Calculated properties

- Ba5ZrN4F2 in #38: HSE06 calculated energy band gap 1.8 eV
- Ruddlesden-Popper Nd4Ni3O10 in #14: r2SCAN+U (remark: 4f levels left out) calculated energy band gap 0.0 eV